Within PBEsol on HSE06 geometries, Ge-site Hf neighboring the H interstitial in α-quartz GeO2 (charge 0, spin 1/2, about C1 symmetry, nucleus: O with 1 Ge at 1.72 Å and 1 Hf at 1.93 Å, 3.38 Å from the atom with the most spin) (remark: this charge is never the stable one) is found to have an isotropic ¹⁷O hyperfine coupling a of -22.4 MHz, an axial ¹⁷O hyperfine coupling b (A∥ = a + 2b) of -0.92 MHz, a quadrupole coupling eQVzz/h of ¹⁷O of -5.36 MHz and a net spin on the atom (in its Voronoi cell) of 0.023 electrons.

Within ωB97X-D3(BJ), the gas-phase protolysis Rh(hfac)(CO)2 + (CH3)2NNH2 → Rh(CH3N(CH3)NH)(CO)2 + Hhfac (Hhfac: hexafluoroacetylacetone (enol), hfac: hexafluoroacetylacetonate) is found to have a Rh-N distance (new bond in the first product) of 2.02 Å, a Rh-N Mayer bond order (new bond in the first product) of 1.08, a Hirshfeld charge on the Rh in the first product of 0.14 e, a H-O distance (new bond in the second product) of 0.99 Å and a H-O Mayer bond order (new bond in the second product) of 0.88.

Within HSE06 on r2SCAN+rVV10 geometries, a bilayer of PtSSe (S-Pt-Se from the bottom) on GaS in AbbA BaC stacking (sites lettered from the bottom, anions in capitals, strained to a common lattice) (remark: not checked against measurements) is found to have a valence band maximum relative to the vacuum above (at 0.20 of the way from Γ to K) of -5.733 eV, a share of the valence band maximum on layer 1 from the bottom of 54 %, a share of the valence band maximum on layer 2 from the bottom of 46 %, a conduction band minimum relative to the vacuum above (at 0.75 of the way from Γ to K) of -3.858 eV, a share of the conduction band minimum on layer 1 from the bottom of 1 % and a share of the conduction band minimum on layer 2 from the bottom of 99 %.

Within r2SCAN, Al-site Au in cubic AlSc (No. 221) is found to have a Bader charge of Au of -2.04 e, a magnetic moment of Au of 0 μB, a relaxation volume of 3.7 Å³, a shortest Au-Sc distance of 2.70 Å and a shortest Au-Al distance of 3.11 Å.

The band of the antisymmetric Si-C stretch of CH3 bonded to Si (mixed with the rock of CH3 bonded to Si; 2 modes per cell) at the reacting site after the step O-H* + SiMe3(NMe2) → O-SiMe3* + HNMe2 on OH-terminated Si(111) (one OH per surface Si atom) (simulation cell of 1.2 nm²) was studied in PBEsol (remark: an idealized termination; the product may have lower forms), where its harmonic wavenumber (intensity-weighted mean) equals 670 cm-1.

Within rev-vdW-DF2, the band of the symmetric C-H stretch of CH3 bonded to Si (5 modes per cell) at the reacting site after the step O-H* + SiMe3(NMe2) → O-SiMe3* + HNMe2 on α-cristobalite SiO2(101) with 2.4 OSiMe3 and 2.4 OH per nm² (1.6 nm² cell) (remark: not checked against measurements; one of several forms of this termination; the product may have lower forms) is found to have an infrared intensity (per cell, field normal to the surface) of 8.1 km/mol.

V_O containing one H in amorphous In_3W_1Zn_2O_x was studied in HSE06 (relaxed in HSE06) (remark: a learned potential made the glass; not checked against measurements), where its standard deviation over sites of the lowest single-hop barrier (charge +1, from H on metal to a hydroxyl) equals 0.21 eV and its standard deviation over sites of the lowest single-hop barrier (charge +1, H moves among the metals) equals 0.38 eV.

the reaction TiBr4* + Al* → TiBr3* + AlBr* on Al-terminated γ-TiAl(110) precovered with 17.5 Al per nm² (A = 1.37 nm²) was studied in optB88-vdW//rev-vdW-DF2 (remark: the same calculation in rev-vdW-DF2 missed its lab check on clean surfaces' barriers), where its activation barrier from the separately adsorbed reactants equals 0.39 eV and its energy of the transition state less that on the clean surface, both relative to the gas equals 0.87 eV.

antipolar orthorhombic (Pbca) ZrO2 with Ca on 3.12% of the cation sites, compensating vacancies on 1.56% of the O sites and uncompensated vacancies on 3.12% of the O sites (stress-free, one quasi-random Zr31CaO61 cell) was studied in HSE06 on r2SCAN+rVV10 geometries (remark: not checked against measurements), where its highest filled level relative to the polar Pca21 phase's (aligned at the anions) equals -0.17 eV and its lowest empty level relative to the polar Pca21 phase's (aligned at the anions) equals -0.05 eV.

an O vacancy near the interface of SiO2 on the polar faces of Al0.25Ga0.75N (1.0 Å into the amorphous SiO2 from interface 1, the metal face, (0001), of Al0.25Ga0.75N against SiO2, total charge +2, reaction: H in the O vacancy + H on a nearby anion → the vacancy + H2) was studied in HSE06 (remark: one path at one site in one model; the H2 is bound to the site; not checked against measurements), where its forward barrier equals 0.90 eV, its reverse barrier equals 0.05 eV and its reaction energy (final less initial state) equals 0.85 eV.

Within DD-r2SCAN, O-site C in baddeleyite (ZrO2) (O site in a shell of 3 Zr, mean radius 2.09 Å, charge states +4 and +3 with net moments of 0 μB and 1 μB respectively) (remark: it has rearranged away from the named sites; such values missed their lab check) is found to have a vertical emission energy if radiative (electron capture at charge +4) of 1.85 eV and a vertical photoionization energy (electron release from charge +3) of 4.46 eV.

An F atom (in C4F3; bonded to C; F-C 1.31 Å; one of 2 alike) of reacted hexafluorobutadiene (split into 3 × F (on Al and Ru) and C4F3 (on Al and Ru)) on bare RuAl(110) (coverage 1.00 per nm²) was studied in PBEsol ΔSCF on r2SCAN+rVV10 geometries (remark: not checked against measurements; other products may be lower), where its core-level F 1s binding-energy shift (relative to F bonded to C in gaseous C4F6, F-C 1.31 Å, after adding the adsorbate-free surface's work function) equals -2.46 eV.

The removal of one surface atom as SiF4(g) on rearranged form of bare β-Si3N4(0001), after adsorbing 4.7 HF per nm² (1.50 nm² cell) was studied in rev-vdW-DF2//r2SCAN+rVV10 (remark: not checked against measurements; a rebuilt layer, which a real surface needn't reach; an upper bound), where its removal energy (at the easiest site found, with any ligands taken from the surface) equals 8.65 eV.

The band of the O-H stretch of weakly hydrogen-bonded OH bonded to Hf and three Mg (the lower in wavenumber of 2 such; one mode per cell) at the reacting site after the step O-H* + Hf(NMe2)4 → O-Hf(NMe2)3* + HNMe2 on hydroxylated MgO(111) at a bridging-OH coverage of 13.1 per nm² (simulation cell of 0.9 nm²) was studied in PBEsol (remark: not checked against measurements; the product may have lower forms; rough, from few k-points), where its infrared intensity (per cell, summed over both in-plane directions) equals 110 km/mol.

An In atom (bonded to 5 O; 3.54 Å from the defect) at an O vacancy (charge 0; the missing O was bonded to 2 In, 1 Ga and 1 Zn; nearest metals Zn at 1.6 Å, Ga at 1.7 Å, In at 2.4 Å, In at 2.6 Å and In at 3.5 Å) in amorphous In-Ga-Zn oxide (In:Ga:Zn = 2:3:1) was studied in HSE06 on r2SCAN geometries (remark: such values missed their lab check, which had only other elements; a learned potential made the glass), where its quadrupole coupling C_Q of ¹¹⁵In equals 225 MHz.

a perfect crystal of fcc Cu (tensile test along the (513) normal at 0 K with fixed in-plane lattice parameters and no shear, slip prevented by using the smallest cell, tension taken as positive) was studied in RPBE, where its normal stress (at 31.5% strain) equals 16.9 GPa, its normal stress (at 33% strain) equals 16.9 GPa, its normal stress (at 36% strain) equals 16.7 GPa and its normal stress (at 39% strain) equals 16.5 GPa.

Within PBEsol, Au self-diffusion along the Σ5 (210)[001] symmetric tilt boundary in fcc Au (remark: the same calculation in r2SCAN missed its lab check) is found to have a formation energy of the Au vacancy of 0.26 eV and a formation energy of the Au self-interstitial of 0.60 eV.

Within PBE0-D3(BJ)/SMD//B3LYP-D4, oxidation by aqueous H2O2 of the Si–H bond in SiGeSn modeled as a Si(SiH3)(SnH3)(OH)–H cluster (single-step oxidation in 1 M etchant, 3 extra water molecules treated explicitly) (remark: this method missed its lab check) is found to have a Gibbs energy of the transition state relative to the separated reactants (Si-O forms, H-O forms, Si-H breaks and O-O breaks, 25 °C) of 124.9 kJ/mol.

Within rev-vdW-DF2, the reaction Ni(EtCp)2* → Ni(cyclo[C(CHCH3)CHCHCHCH])(EtCp)* + H* on Al/Ni-terminated NiAl(110) precovered with 1.8 CH3CH(CH2)CH3 per nm² (A = 1.64 nm²) (remark: this method missed its lab check on clean surfaces' barriers; it binds differently on the clean surface) is found to have an energy of the transition state less that on the clean surface, both relative to the gas of -0.22 eV.

Within ωB97X-D3(BJ), the gas-phase ligand-exchange TS for MoI4 + Zn(C2H5)2 → Mo(C2H5)I3 + Zn(C2H5)I (triplet pathway) is found to have a Zn-I distance (forming bond) of 2.85 Å and a Zn-I Mayer bond order (forming bond) of 0.23.

wurtzite Al0.75Sc0.25N co-doped with Zn (2.08% of cation sites) and Zr (2.08% of cation sites) (zero stress, one Al34Sc12ZrZnN48 SQS supercell, coherent switching path through the planar layered-hexagonal structure) was studied in r2SCAN+rVV10 (remark: this method missed its lab check; real films switch at far lower fields), where its intrinsic coercive field from the path's steepest slope (forward) equals 16.7 MV/cm and its intrinsic coercive field from the path's steepest slope (backward) equals 15.7 MV/cm.

Within transition-state theory with Eckart tunneling on r2SCAN-D4//ωB97X-D3(BJ), the reaction of SiH2I2 with HBr to form SiH2BrI and HI in the gas phase (remark: the same calculation in ωB97M-V missed its lab check on rates) is found to have a log10 of the rate constant in cm³ molecule⁻¹ s⁻¹ (100 °C, high-pressure limit) of -31.4, a log10 of the rate constant in cm³ molecule⁻¹ s⁻¹ (200 °C, high-pressure limit) of -27.5, a log10 of the rate constant in cm³ molecule⁻¹ s⁻¹ (300 °C, high-pressure limit) of -24.9 and a log10 of the rate constant in cm³ molecule⁻¹ s⁻¹ (400 °C, high-pressure limit) of -23.0.

Within r2SCAN, an O atom (bonded to 1 In and 3 Ga; to 1 In and 2 Ga without the defect; 2.80 Å from the defect) at an O vacancy holding one H (charge -1; as H on metal; the missing O was bonded to 1 In and 2 Ga; nearest metals Ga at 1.6 Å, In at 1.7 Å, Ga at 2.1 Å, Ga at 3.2 Å and Ga at 3.8 Å) in amorphous In-Ga-O with In:Ga = 1:2 (remark: such values missed their lab check; a learned potential made the glass; metals trap two of the electrons, and in HSE06 such forms are almost never as stable as charge +1) is found to have a quadrupole coupling C_Q of ¹⁷O of 2.91 MHz and a field-gradient asymmetry η of 0.25.

Within HSE06, an O vacancy holding one H in amorphous SnO2 (mean over sites) (remark: a learned potential made the glass; not checked against measurements; the RPA puts such levels lower in energy; some of its traps are shallow in r2SCAN, and may ionise in a larger cell; at some sites another trap is over 1 eV lower) is found to have a transition level below conduction band (+1/-1) of -0.89 eV and a transition level below conduction band (+1/-1, after any downhill hop at each charge) of -1.36 eV.